amorphous Se-Ge-As-Ga (23 at.% Ge, 22 at.% As and 16 at.% Ga, balance Se) | r2SCAN (remark: a learned potential made the glass) | low-frequency dielectric constant: 15.1
amorphous Te-Se-Ge-P (29 at.% Se, 21 at.% Ge and 15 at.% P, balance Te) | r2SCAN (remark: a learned potential made the glass) | low-frequency dielectric constant: 17.5
amorphous Si25.6Al6.6B6.6O41.6N19.6 | r2SCAN (remark: a learned potential made the glass) | low-frequency dielectric constant: 5.40
amorphous yttrium zirconium hafnium oxide (Y0.43Zr0.43Hf0.14O1.785) | r2SCAN (remark: a learned potential made the glass) | low-frequency dielectric constant: 21.8